CCSD(T)//ωB97X-D3(BJ) run on gas-phase ion-pair formation e⁻ + AlH2Et → AlH2⁻ + C2H5⁺ + e⁻ (remark: not checked against measurements) finished: thermochemical threshold energy at 0 K = 10.23 eV